Relaxed structures from a DFT study of O on C's site next to O on C's site in C (Fd-3m)

They can include metastable forms, forms that only their symmetry keeps from distorting, and reference structures, such as a clean host or a free molecule. Many lattices were held, and may come from another functional. Learned potentials proposed many of the starting structures, and made any amorphous part.

A supercell with the defect (94 C and 2 O atoms, charge -1, net moment 1 μB), relaxed in r2SCAN:
96
Lattice="-7.1196 3.5598 3.5598 -7.1196 -5.3397 1.7799 0 1.7799 8.8994" pbc="T T T"
C -4.026 -2.236 1.354
C -2.26 -0.453 1.364
C -4.922 -3.156 2.211
C -1.362 0.429 2.232
C -4.898 0.48 2.213
C -3.174 -1.345 2.278
C -5.927 -2.406 2.972
C -7.594 -4.036 3.116
C -7.541 -0.444 3.131
C -4.012 -0.328 3.141
C -5.791 1.36 3.109
C -2.209 1.356 3.116
C -6.69 -3.15 3.984
C -10.232 -3.107 3.997
C -8.445 -1.331 4.002
O -4.894 -0.937 4.021
C -6.694 0.489 4.018
C -3.09 0.495 4.018
C -8.481 2.229 4.023
C -4.897 2.232 4
C -11.121 -2.232 4.877
C -7.538 -2.221 4.875
C -9.346 -0.45 4.893
C -2.213 -0.415 4.923
C -5.761 -0.313 4.897
C -7.592 1.35 4.908
C -3.99 1.366 4.905
C -5.798 3.099 4.889
C -6.622 -1.325 5.736
C -8.43 -3.102 5.776
C -10.236 -1.36 5.763
C -13.808 -1.349 5.778
C -8.478 0.442 5.8
C -4.883 0.497 5.815
C -1.305 0.476 5.78
C -6.694 2.224 5.794
C -3.103 2.235 5.789
C -2.977 -1.159 5.922
C -5.725 -2.215 6.62
C -11.133 -0.509 6.639
C -7.537 -3.99 6.668
C -9.327 -2.228 6.664
C -7.544 -0.443 6.66
C -3.969 -0.41 6.685
C -9.399 1.323 6.725
C -2.212 1.346 6.68
C -5.783 1.354 6.692
C -7.591 3.097 6.684
C -6.639 -3.105 7.533
C -4.873 -1.324 7.542
C -12.031 -1.374 7.552
C -8.431 -1.351 7.551
C -10.264 0.307 7.56
C -6.675 0.448 7.565
C -3.119 0.475 7.595
C -8.486 2.219 7.584
C -4.899 2.227 7.58
C -6.695 3.978 7.563
C -7.54 -2.23 8.435
C -12.934 -0.505 8.444
C -9.328 -0.488 8.444
C -5.778 -0.448 8.445
O -11.175 0.917 8.389
C -11.123 -2.237 8.456
C -7.576 1.33 8.456
C -4.003 1.346 8.479
C -0.454 1.332 8.455
C -5.788 3.105 8.46
C -8.447 -3.114 9.341
C -10.229 -1.361 9.349
C -6.674 -1.339 9.329
C -12.01 0.322 9.312
C -8.48 0.445 9.33
C -4.899 0.44 9.354
C -6.678 2.215 9.353
C -3.127 2.227 9.362
C -5.784 -2.256 10.203
C -9.341 -2.235 10.237
C -11.12 -0.478 10.241
C -7.587 -0.441 10.211
C -5.782 1.324 10.245
C -9.341 1.374 10.233
C -7.555 3.118 10.237
C -4.004 3.127 10.23
C -12.015 -1.345 11.124
C -8.465 -1.34 11.12
C -6.683 0.412 11.121
C -10.236 0.457 11.11
C -8.434 2.218 11.145
C -6.679 4.014 11.119
C -12.893 -0.446 11.995
C -9.342 -0.436 12.004
C -11.121 1.339 12.002
C -9.346 3.118 12.028
C -12.015 0.434 12.88
C -10.24 2.226 12.912

A supercell with the defect (94 C and 2 O atoms, charge -1, net moment 1 μB), relaxed in HSE06:
96
Lattice="-7.1196 3.5598 3.5598 -7.1196 -5.3397 1.7799 0 1.7799 8.8994" pbc="T T T"
C -4.024 -2.235 1.353
C -2.259 -0.452 1.364
C -4.915 -3.159 2.208
C -1.36 0.43 2.234
C -4.897 0.483 2.212
C -3.172 -1.343 2.28
C -5.929 -2.408 2.969
C -7.593 -4.036 3.115
C -7.541 -0.442 3.133
C -4.015 -0.33 3.141
C -5.791 1.361 3.109
C -2.21 1.355 3.117
C -6.692 -3.154 3.99
C -10.23 -3.108 3.997
C -8.445 -1.33 4.002
O -4.918 -0.937 3.997
C -6.694 0.491 4.02
C -3.09 0.491 4.021
C -8.48 2.23 4.023
C -4.896 2.231 4.001
C -11.12 -2.233 4.877
C -7.539 -2.22 4.877
C -9.345 -0.45 4.894
C -2.212 -0.415 4.928
C -5.76 -0.316 4.894
C -7.593 1.351 4.909
C -3.989 1.364 4.905
C -5.797 3.098 4.889
C -6.622 -1.324 5.738
C -8.43 -3.103 5.778
C -10.234 -1.363 5.762
C -13.807 -1.349 5.779
C -8.479 0.443 5.801
C -4.879 0.494 5.814
C -1.303 0.477 5.78
C -6.693 2.223 5.795
C -3.102 2.234 5.79
C -2.978 -1.163 5.921
C -5.723 -2.215 6.621
C -11.13 -0.515 6.637
C -7.536 -3.989 6.67
C -9.327 -2.229 6.665
C -7.544 -0.443 6.661
C -3.964 -0.41 6.686
C -9.4 1.323 6.728
C -2.211 1.346 6.681
C -5.783 1.352 6.691
C -7.592 3.096 6.685
C -6.637 -3.103 7.533
C -4.871 -1.322 7.542
C -12.031 -1.376 7.553
C -8.432 -1.349 7.552
C -10.269 0.307 7.563
C -6.674 0.449 7.566
C -3.119 0.476 7.597
C -8.486 2.22 7.587
C -4.897 2.227 7.58
C -6.697 3.976 7.565
C -7.54 -2.229 8.435
C -12.937 -0.511 8.447
C -9.33 -0.485 8.447
C -5.777 -0.447 8.445
O -11.211 0.896 8.355
C -11.122 -2.238 8.457
C -7.576 1.33 8.457
C -4.002 1.348 8.48
C -0.454 1.333 8.456
C -5.788 3.105 8.461
C -8.446 -3.113 9.341
C -10.228 -1.36 9.349
C -6.673 -1.338 9.329
C -12.008 0.321 9.307
C -8.479 0.447 9.333
C -4.898 0.441 9.353
C -6.678 2.216 9.353
C -3.125 2.229 9.363
C -5.785 -2.255 10.204
C -9.341 -2.235 10.238
C -11.117 -0.475 10.239
C -7.586 -0.441 10.211
C -5.781 1.325 10.245
C -9.339 1.378 10.235
C -7.555 3.119 10.238
C -4.004 3.13 10.23
C -12.013 -1.343 11.123
C -8.464 -1.339 11.12
C -6.685 0.418 11.119
C -10.233 0.458 11.109
C -8.433 2.219 11.147
C -6.678 4.015 11.119
C -12.893 -0.444 11.996
C -9.341 -0.435 12.005
C -11.119 1.34 12.002
C -9.345 3.119 12.028
C -12.012 0.435 12.881
C -10.239 2.227 12.912

A supercell with the defect (94 C and 2 O atoms, charge -1, net moment 1 μB), relaxed in PBEsol:
96
Lattice="-7.1196 3.5598 3.5598 -7.1196 -5.3397 1.7799 0 1.7799 8.8994" pbc="T T T"
C -4.026 -2.238 1.354
C -2.262 -0.456 1.363
C -6.689 -4.908 2.218
C -4.925 -3.154 2.211
C -1.364 0.428 2.23
C -4.9 0.478 2.213
C -3.175 -1.346 2.277
C -5.926 -2.404 2.973
C -7.595 -4.037 3.117
C -7.541 -0.445 3.129
C -4.012 -0.328 3.141
C -5.792 1.359 3.108
C -2.208 1.357 3.114
C -10.232 -3.108 3.997
C -6.69 -3.149 3.981
C -8.445 -1.332 4.001
O -4.878 -0.937 4.037
C -6.695 0.488 4.015
C -3.089 0.497 4.015
C -8.482 2.229 4.022
C -4.898 2.233 4
C -11.122 -2.231 4.877
C -7.537 -2.222 4.875
C -9.346 -0.451 4.892
C -2.212 -0.414 4.915
C -5.76 -0.313 4.896
C -7.592 1.349 4.907
C -3.99 1.368 4.904
C -5.799 3.1 4.888
C -6.623 -1.325 5.735
C -8.43 -3.101 5.775
C -10.236 -1.358 5.764
C -8.478 0.442 5.799
C -4.885 0.501 5.816
C -1.307 0.474 5.78
C -6.694 2.225 5.793
C -3.103 2.237 5.788
C -2.976 -1.158 5.924
C -5.727 -2.216 6.62
C -11.136 -0.503 6.641
C -7.538 -3.99 6.666
C -9.328 -2.228 6.664
C -7.543 -0.444 6.658
C -3.977 -0.408 6.685
C -9.398 1.322 6.722
C -2.213 1.346 6.679
C -5.785 1.356 6.692
C -7.591 3.099 6.682
C -6.639 -3.107 7.533
C -8.429 -1.352 7.549
C -4.876 -1.325 7.543
C -12.031 -1.371 7.552
C -10.261 0.31 7.56
C -6.675 0.448 7.564
C -3.118 0.474 7.593
C -8.484 2.219 7.582
C -4.9 2.228 7.579
C -6.694 3.979 7.563
C -7.54 -2.231 8.435
C -12.933 -0.5 8.441
C -9.326 -0.491 8.442
C -5.78 -0.448 8.445
O -11.143 0.934 8.419
C -11.124 -2.236 8.456
C -7.576 1.329 8.455
C -4.006 1.345 8.477
C -0.455 1.332 8.455
C -5.789 3.105 8.46
C -8.447 -3.114 9.341
C -10.23 -1.362 9.348
C -6.674 -1.34 9.329
C -12.01 0.325 9.315
C -8.481 0.442 9.328
C -4.9 0.439 9.353
C -6.679 2.214 9.352
C -3.127 2.225 9.362
C -5.783 -2.256 10.203
C -9.341 -2.236 10.237
C -11.121 -0.48 10.244
C -7.586 -0.441 10.212
C -5.784 1.323 10.246
C -9.339 1.367 10.235
C -7.557 3.117 10.236
C -4.005 3.125 10.231
C -12.016 -1.348 11.125
C -8.465 -1.34 11.12
C -6.683 0.41 11.121
C -10.238 0.454 11.11
C -8.435 2.218 11.144
C -6.68 4.014 11.119
C -12.895 -0.448 11.994
C -9.342 -0.437 12.004
C -11.122 1.338 12.003
C -9.347 3.117 12.027
C -12.016 0.432 12.879
C -10.242 2.225 12.911

A supercell with the defect (94 C and 2 O atoms, charge -1, net moment 1 μB), relaxed in RPBE:
96
Lattice="-7.1196 3.5598 3.5598 -7.1196 -5.3397 1.7799 0 1.7799 8.8994" pbc="T T T"
C -4.026 -2.237 1.354
C -2.262 -0.456 1.363
C -6.689 -4.908 2.218
C -4.925 -3.154 2.211
C -1.363 0.428 2.23
C -4.9 0.478 2.213
C -3.174 -1.346 2.276
C -5.927 -2.405 2.972
C -7.595 -4.037 3.117
C -7.541 -0.445 3.128
C -4.01 -0.327 3.139
C -5.792 1.359 3.108
C -2.208 1.357 3.114
C -10.232 -3.108 3.996
C -6.69 -3.149 3.981
C -8.445 -1.332 4.001
O -4.88 -0.94 4.035
C -6.695 0.488 4.015
C -3.089 0.497 4.015
C -8.482 2.229 4.022
C -4.898 2.233 4
C -11.122 -2.231 4.877
C -7.537 -2.221 4.875
C -9.346 -0.451 4.892
C -2.212 -0.414 4.916
C -5.763 -0.312 4.898
C -7.592 1.35 4.907
C -3.99 1.368 4.904
C -5.799 3.1 4.888
C -6.623 -1.324 5.736
C -8.43 -3.101 5.775
C -10.236 -1.358 5.764
C -8.478 0.442 5.798
C -4.885 0.5 5.816
C -1.307 0.474 5.78
C -6.694 2.225 5.793
C -3.103 2.237 5.788
C -2.975 -1.157 5.925
C -5.728 -2.217 6.621
C -11.136 -0.503 6.641
C -7.539 -3.99 6.666
C -9.328 -2.228 6.663
C -7.543 -0.445 6.658
C -3.976 -0.408 6.686
C -9.398 1.322 6.721
C -2.213 1.346 6.679
C -5.785 1.356 6.692
C -7.591 3.098 6.682
C -6.64 -3.107 7.534
C -8.429 -1.352 7.55
C -4.876 -1.325 7.543
C -12.031 -1.371 7.552
C -10.259 0.309 7.559
C -6.675 0.448 7.564
C -3.119 0.474 7.594
C -8.484 2.219 7.582
C -4.9 2.228 7.58
C -6.694 3.979 7.562
C -7.54 -2.231 8.435
C -12.933 -0.5 8.441
C -9.326 -0.491 8.442
C -5.78 -0.448 8.445
O -11.141 0.938 8.421
C -11.124 -2.236 8.456
C -7.576 1.329 8.455
C -4.006 1.345 8.477
C -0.455 1.332 8.455
C -5.79 3.105 8.46
C -8.447 -3.114 9.341
C -10.229 -1.362 9.348
C -6.674 -1.34 9.329
C -12.012 0.324 9.317
C -8.481 0.443 9.328
C -4.9 0.439 9.353
C -6.679 2.214 9.352
C -3.127 2.225 9.362
C -5.783 -2.256 10.203
C -9.341 -2.236 10.237
C -11.121 -0.481 10.244
C -7.586 -0.441 10.212
C -5.784 1.323 10.246
C -9.339 1.368 10.235
C -7.557 3.117 10.236
C -4.005 3.125 10.231
C -12.016 -1.348 11.125
C -8.465 -1.34 11.12
C -6.683 0.409 11.121
C -10.237 0.454 11.11
C -8.435 2.218 11.144
C -6.68 4.013 11.119
C -12.895 -0.448 11.994
C -9.342 -0.437 12.004
C -11.122 1.338 12.003
C -9.347 3.117 12.027
C -12.016 0.432 12.879
C -10.242 2.226 12.911
